Computed values

crystal, symmetry, method, density of states within about 0.2 eV of the Fermi energy [states/eV per atom], modulus of rigidity (Hill average) [GPa], Young's modulus E in the Hill approximation [GPa], relative energy vs. the I4/mmm polymorph [meV/atom], Poisson's ratio (Voigt–Reuss–Hill average)
cubic MgIrLi2, #216, DFT (LDA), 0.311, 29.07, 77.89, -36.77, 0.340